calcium dichloride (CaCl$_2$) (R$\bar{3}$m, rhombohedral) was studied in HSE06@PBE, where its computed lowest direct bandgap equals 6.870 eV. Experimentally, CaCl2 (Pnnm) has a band gap of 10.5 eV (single crystal, XPS and quantum yield). Within GW (G0W0@PBE), beta-anhydrous magnesium chloride (+1.5% biaxial (0001) strain at constant perpendicular cell length) is found to have a computed lowest direct bandgap of 7.946 eV. Measurements on unstrained MgCl2 (R-3m) find a band gap of 9.2 eV. Within r2SCAN, fluorite hafnium(IV) oxide (at a pressure of 9 GPa) is found to have an orientationally averaged effective hole mass (harmonic average) of 0.704 m_e. Within optB88-vdW, Al1 As1 Ga1 P1 (Pm, monoclinic) (-4.5% strain along [010], no Poisson relaxation) is found to have an effective mass of electrons of 0.30 m_e.